{"formula": "Mg2GeSiO6", "sg": "R3", "case": "(0001)-plane biaxial strain: +0.5%", "xc": "MACE-MPA-0 (machine-learned potential)", "atomic volume [Å^3/atom]": 9.6}
{"formula": "SeICl", "sg": "R-3", "xc": "RPBE+D3", "effective mass of electrons [m0]": 1.12}
{"formula": "ScInGa2O6", "sg": "P-3m1", "xc": "GGA-PBE", "formation energy from the elements [eV/atom]": -2.20}
{"formula": "BiMn2ScO6", "sg": "R3", "case": "(0001)-plane biaxial strain: -2.4%, cell clamped out of plane", "xc": "HSE", "maximum local spin moment [Bohr magnetons]": 4.275}
{"formula": "Mn3Fe8Co", "sg": "R32", "xc": "GGA-PBEsol", "atomic volume [Å^3/atom]": 9.9}
{"formula": "InNbO2Te2", "sg": "P21", "case": "-2% uniaxial strain parallel to [001]", "xc": "GGA-PBEsol", "maximum first-shell bond length around oxygen [angstrom]": 1.973, "strain averaged over the two transverse directions [%]": 0.426}
{"formula": "SnPb3", "sg": "P3m1", "case": "under 1.5 GPa", "xc": "GGA-PBE", "calculated electronic band gap [eV]": 0.00}
{"formula": "HfNbCN", "sg": "P4/mmm", "case": "(001)-plane biaxial strain: +1.5%, cell clamped out of plane", "xc": "GGA-PBEsol", "minimum optical phonon frequency ω_min at the Γ point (imaginary modes negative) [cm⁻¹]": 168.4}
{"formula": "Mn3AgO6", "sg": "Cc", "xc": "PBE+U", "total magnetic moment per atom [μB per atom]": 1.00}
{"formula": "InAlO3", "sg": "Cm", "xc": "r²SCAN", "calculated direct gap Eg,dir [eV]": 2.570}
{"formula": "Hf2ZrV", "sg": "Imm2", "xc": "PET-OMat-S (machine-learned potential)", "remark": "without LO-TO splitting", "highest Γ-point phonon frequency [cm⁻¹]": 198}
{"formula": "SnGeSi4N8", "sg": "Pm", "case": "-3% uniaxial strain parallel to [001]", "xc": "HSE06@PBE", "calculated electronic band gap [eV]": 4.19}